Within detailed balance with unit sticking on optB88-vdW//rev-vdW-DF2, C2H6 adsorbed on Al-terminated D023-ZrAl3(110) (remark: the same calculation in rev-vdW-DF2 missed its lab check on binding energies) is found to have a log10 of the desorption rate constant in s⁻¹ (200 °C) of 11.3, a log10 of the desorption rate constant in s⁻¹ (300 °C) of 11.6 and a log10 of the desorption rate constant in s⁻¹ (400 °C) of 11.7.
cyclo[CH2CH2CH2CHCH](ads) on Ir(100) was studied in detailed balance with unit sticking on optB88-vdW//rev-vdW-DF2 (remark: the same calculation in rev-vdW-DF2 missed its lab check on binding energies), where its log10 of the desorption rate constant in s⁻¹ (200 °C) equals -1.3, its log10 of the desorption rate constant in s⁻¹ (300 °C) equals 2.1 and its log10 of the desorption rate constant in s⁻¹ (400 °C) equals 4.4.
Within detailed balance with unit sticking on optB88-vdW//rev-vdW-DF2, AlH2(EtCp) adsorbed on Al/Ru-terminated RuAl(110) (remark: the same calculation in rev-vdW-DF2 missed its lab check on binding energies; an adsorbate's ring lies on the surface, and has nearly left its metal) is found to have a log10 of the desorption rate constant in s⁻¹ (200 °C) of -24.9, a log10 of the desorption rate constant in s⁻¹ (300 °C) of -17.1 and a log10 of the desorption rate constant in s⁻¹ (400 °C) of -11.7.
Within detailed balance with unit sticking on r2SCAN+rVV10//rev-vdW-DF2, AlH(N(CH3)2)2* on Al-terminated NiAl(100) (remark: the same calculation in rev-vdW-DF2 missed its lab check on binding energies) is found to have a log10 of the desorption rate constant in s⁻¹ (200 °C) of -18.7, a log10 of the desorption rate constant in s⁻¹ (300 °C) of -12.0 and a log10 of the desorption rate constant in s⁻¹ (400 °C) of -7.3.